BSG oxide with a 4:15 B-to-Si atomic ratio (simulation cell Si30B8O72), reaction B-O + HCl → B-Cl + H-O of one molecule with one B-O bond, at one 1.37 Å bond picked as typical, with the attacked B bonded to 3 O, and the leaving O to 1 B and 1 Si at an angle of 131° to the bond, before the molecule comes | r2SCAN+rVV10 (remark: the glass is a bond-switching model) | Bader charge of the attacked B 2.43 e | Bader charge of the leaving O -1.62 e